First-principles data

Compound; Symmetry; Case; Functional; Substitution energy [eV]
In4Al3P3As4; #8; Ge atom occupying an Al lattice site (site 2 of 3), 1 in every 9 substituted; SevenNet-0 (machine-learned potential); 1.09